| Crystal | Case | Theory | Result |
|---|---|---|---|
| monoclinic HfO2, space group P21/c, doped with terbium (18.8% of cation sites) and containing 4.69% compensating oxygen vacancies | stress-free, one quasi-random Hf26Tb6O61 cell | r2SCAN+rVV10 | Z*(Tb), mean 3.92 e; Z*(Hf), mean 5.04 e; Z*(O), mean -2.54 e |
| tetragonal (P42/nmc) ZrO2 with Tb on 12.5% of the cation sites and compensating vacancies on 3.12% of the O sites | stress-free, one quasi-random Zr28Tb4O62 cell | r2SCAN+rVV10 | Z*(Tb), mean 4.04 e; Z*(Zr), mean 5.39 e; Z*(O), mean -2.70 e |